DFT results

BiMg3Sb [P21/m] by HSE06 => volume 26.9 Å³ per atom
Ba2GeTe2S2 [P21/m] by r²SCAN+rVV10 with the gap of HSE06, with independent particles => film's extinction coefficient k at 248 nm 1.32, film's refractive index n at 248 nm 3.03